DFT results

| Crystal | Symmetry | Case | Functional | Remark | In 3d XPS chemical shift vs. the equivalent site in the defect-free crystal [eV] | In 3d core-level binding energy shift relative to the average over In sites in the perfect crystal [eV] | Initial-state In 3d binding-energy shift with respect to the corresponding site in the pristine crystal [eV] | Screening contribution to the In 3d binding-energy shift with respect to the corresponding site in the pristine crystal [eV] |
|---|---|---|---|---|---|---|---|---|
| IGZO | P2/m | complex of a missing O atom and Al at the Ga position, Ga and Zn ordered in rows, charge +2, on the O site with 1 Ga at 1.94 Å and 3 In at 2.21 to 2.23 Å, atom: In with 5 O at 2.10 to 2.20 Å, 2.4 Å from the defect | r2SCAN ΔSCF | such values missed their lab check, which had only other elements | 0.93 | 0.95 | 0.99 | -0.06 |